Simulation summary

hydroxylated wurtzite ZnO(10-10) with 3.0 terminal OH, 3.0 bridging OH and 3.0 H2O per nm², Cl atom (in ClMoO2; bonded to Mo) of reacted MoO2Cl2 (split into ClHMoO3 (with OH from the slab, with no bond to the surface) and Cl (on Zn)), coverage 0.75 × 10¹⁴ cm⁻² / r2SCAN+rVV10 (remark: other products may be lower) / bond length Cl-Mo: 2.27 Å / height above the adsorbate-free surface's top heavy atom: 3.1 Å